At the HSE06@PBE level, the Ga4AlAs5 (010) surface [#8] (8.1 Å thick) shows a calculated bandgap energy of 1.72 eV. Experiment gives Al0.2Ga0.8As (alloy, F-43m) a band gap of 1.76 eV (film, low temperature, -400 mV bias, photocurrent onset).

At the BEEF-vdW level, ScZrZn2 [#63] shows a calculated bandgap energy of 0.00 eV.